{"formula": "amorphous InGaZnO4", "case": "In atom (with a share of the trapped electrons; neighbours O at 2.15, 2.20 and 2.22 Å; nearest metal In at 2.85 Å; 2.95 Å from the defect) at interstitial H (charge -1; as a hydroxyl; nearest metals Ga at 2.7 Å, In at 2.8 Å, In at 2.8 Å, Zn at 2.9 Å and In at 2.9 Å)", "xc": "DFT-r2SCAN", "remark": "a learned potential made the glass; it may ionize in a larger cell; metals trap two of the electrons, and in HSE06 such forms are almost never as stable as charge +1", "s-electron gain inside the atomic sphere vs. the same atom with no defect": 0.21}
{"formula": "amorphous In-Ga oxide (In:Ga = 1:1)", "case": "Ga atom (with a share of the trapped electrons; neighbours O at 1.82, 1.86 and 1.90 Å; nearest metal In at 2.60 Å; 4.5 Å from the defect) at interstitial H (charge -1; as a hydroxyl; nearest metals Ga at 2.5 Å, In at 2.6 Å, In at 2.8 Å, In at 2.9 Å and In at 3.0 Å)", "xc": "DFT-r2SCAN", "remark": "a learned potential made the glass; metals trap two of the electrons, and in HSE06 such forms are almost never as stable as charge +1; includes a lasting rearrangement of the glass", "s-electron gain inside the atomic sphere vs. the same atom with no defect": 0.08}